First-principles data

Calculations on electrons in Bi12SiO20 (space group I23) with r2SCAN + SOC yield a highest power factor over relaxation time (300 K) of 6.5 ×10¹⁰ W/(m K² s), a highest power factor over relaxation time (600 K) of 14 ×10¹⁰ W/(m K² s) and a highest power factor over relaxation time (900 K) of 18 ×10¹⁰ W/(m K² s).

Calculations on tetragonal ScYO2S (space group P4mm) with DFT-r2SCAN yield an electronic permittivity of 4.56, an ionic permittivity of 8.68, a refractive index of 2.13, a birefringence of 0.018, a reflectance below the gap of 0.131 and an electronic polarisability of 11.0 Å³ per formula unit.

Calculations on p-type conduction in monoclinic Au3P11 (space group Cm) with r2SCAN + SOC (remark: The undoped crystal's own electrons and holes change the coefficient by 10 μV/K or more up to 10¹⁸ per cm³ at 900 K, and the second set's often at heavier doping and lower temperature too. Those values hang on the gap, and on giving electrons and holes the same relaxation time. r2SCAN usually makes a gap too narrow. HSE06 gives these bands a gap of 1.06 eV) yield a Seebeck coefficient at 300 K (doping 1e+18 per cm³) of 357 μV/K, a Seebeck coefficient at 300 K (doping 1e+19 per cm³) of 170 μV/K and a Seebeck coefficient at 300 K (doping 1e+20 per cm³) of 49 μV/K.

With r2SCAN+rVV10, we obtain for monoclinic Sb4As2Se3 (space group C2/m) (remark: has imaginary modes) a most imaginary phonon frequency of -71 cm-1.

With HSE06 + SOC, we obtain for half-Heusler TiIrAs (space group F-43m) a undoped conductivity over relaxation time (900 K) of 0.0010 ×10¹⁸ per Ω m s.

With HSE06 + SOC, we obtain for negative charge carriers (e⁻) in rhombohedral CaGeB2O6 (space group R-3) a Seebeck coefficient at 300 K (doping 1e+18 per cm³) of -546 μV/K, a Seebeck coefficient at 300 K (doping 1e+19 per cm³) of -350 μV/K, a Seebeck coefficient at 300 K (doping 1e+20 per cm³) of -172 μV/K and a Seebeck coefficient at 300 K (doping 1e+21 per cm³) of -47 μV/K.

With r2SCAN+rVV10, we obtain for rhombohedral Y2CBr2 (space group R-3m) (remark: without LO-TO splitting) a top optical phonon of 514 cm-1.

With DFT-r2SCAN, we obtain for cubic AlV2Nb (space group Fm-3m) (at 600 K) a median free path (heat carriers) of 29 nm, a median speed (heat carriers) of 3.0 km/s and a median lifetime (heat carriers) of 9.6 ps.